Calculated properties

Q: What does LDA give for Al3InSb4 (P-43m, cubic)?
A: The InSb–AlSb mixing energy (F-43m endmembers as reference) is 4.592 meV/atom.

Task: estimate the AM05 result for AlIn3Sb4 (P-43m, cubic) (remark: doubtful: it includes the strain energy of another functional's geometry).
Answer: InSb–AlSb mixing energy (F-43m endmembers as reference) 6.277 meV/atom

Task: estimate the MACE-MPA-0 (machine-learned potential) result for AlInSb2 (P-4m2, tetragonal).
Answer: InSb–AlSb mixing energy (F-43m endmembers as reference) 4.359 meV/atom